Computed values

Q: What does DFT-r2SCAN give for hexagonal TiAl5(11-20) surface [#182]?
A: The surface formation energy is 1.18 J/m2.

Task: estimate the DFT-r2SCAN result for the (101) surface of Ni4BeSi [C2/m] (no spin).
Answer: surface formation energy 2.13 J/m2

Task: estimate the DFT-r2SCAN result for the (001) surface of LiAlSi [Cmmm] (remark: perhaps lowered by a distortion).
Answer: surface formation energy 0.76 J/m2

Q: What does DFT-r2SCAN give for tetragonal TiNiPd2(221) surface [#123] (non-spin-polarized)?
A: The surface formation energy is 2.05 J/m2.

Task: estimate the DFT-r2SCAN result for tetragonal Sr2Pt7AlAs3(116) surface [#119].
Answer: surface formation energy 0.96 J/m2

Task: estimate the DFT-r2SCAN result for pyrite-type MgO2(100) surface.
Answer: surface formation energy 1.04 J/m2

Q: What does DFT-r2SCAN give for monoclinic Cu2ZnGeTeS3(001) surface [#8]?
A: The surface formation energy is 0.42 J/m2.

Task: estimate the r2SCAN+U result for monoclinic MnRh2O4(11-3) surface [#10].
Answer: surface formation energy 1.16 J/m2

Q: What does DFT-r2SCAN give for tetragonal Sr2ZnF2(103) surface [#139]?
A: The surface formation energy is 0.48 J/m2.

Task: estimate the DFT-r2SCAN result for rhombohedral Lu3YC3(11-20) surface [#161].
Answer: surface formation energy 2.04 J/m2

Task: estimate the DFT-r2SCAN result for orthorhombic Cs3VSe4(010) surface [#62].
Answer: surface formation energy 0.18 J/m2

Task: estimate the DFT-r2SCAN result for cubic Nb3SiO6F6(111) surface [#229].
Answer: surface formation energy 0.73 J/m2

Q: What does DFT-r2SCAN give for the (001) surface of Na2SnGeS3 [Cm] (remark: may be polar)?
A: The surface formation energy is 0.32 J/m2.

Task: estimate the r2SCAN+rVV10 result for the (20-3) surface of Ta2W3Ge2Si8 [C2].
Answer: surface formation energy 2.04 J/m2

Task: estimate the DFT-r2SCAN result for orthorhombic Ca7YPd8(001) surface [#25].
Answer: surface formation energy 0.58 J/m2

Q: What does DFT-r2SCAN give for orthorhombic Fe3Pt(101) surface [#71]?
A: The surface formation energy is 2.20 J/m2.

Q: What does r2SCAN+rVV10 give for the (100) surface plane of tetragonal (As2)(As4S4) [#115] (remark: perhaps lowered by a distortion)?
A: The surface formation energy is 0.09 J/m2.

Task: estimate the r2SCAN+rVV10 result for monoclinic KMoSbO5(22-1) surface [#14].
Answer: surface formation energy 0.48 J/m2

Task: estimate the DFT-r2SCAN result for monoclinic YZr2TaO8(011) surface [#13].
Answer: surface formation energy 1.02 J/m2

Q: What does r2SCAN+rVV10 give for triclinic KPOF5(001) surface [#2]?
A: The surface formation energy is 0.17 J/m2.

Q: What does DFT-r2SCAN give for tetragonal LaBiV2O8(001) surface [#82]?
A: The surface formation energy is 0.62 J/m2.

Task: estimate the DFT-PBEsol result for tetragonal Rb3Zn4As4Br(110) surface [#123] (remark: perhaps lowered by a distortion).
Answer: surface formation energy 0.44 J/m2

Task: estimate the DFT-r2SCAN result for cubic Y2NiIr(331) surface [#225] (non-spin-polarized).
Answer: surface formation energy 1.35 J/m2

Task: estimate the DFT-r2SCAN result for tetragonal HgAl2SiAs4(110) surface [#121].
Answer: surface formation energy 0.69 J/m2